First-principles data

In3Ag4Li in P-1 was studied in r2SCAN, where its V/N equals 18.9 Å³/atom.

Ba15SrMn8I48 in P1 was studied in r2SCAN+U+rVV10, where its V/N equals 39.8 Å³/atom.